r2SCAN predicts that Bi1 P3 Y4 (#221) (at 2 GPa) has a R(589 nm) of 36.17 %, an index of refraction n for 589 nm light of 3.235, a k (589 nm) of 1.529, an index of refraction n for 193 nm light of 1.698 and a k (193 nm) of 2.083.
PBEsol predicts that corundum-type vanadium sesquioxide (#167) (+1% biaxial strain in the (11-20) plane) (remark: doubtful: two programs disagree under PBEsol) has a R(589 nm) of 51.80 %, an index of refraction n for 589 nm light of 2.211, a k (589 nm) of 2.835 and a k (193 nm) of 1.151.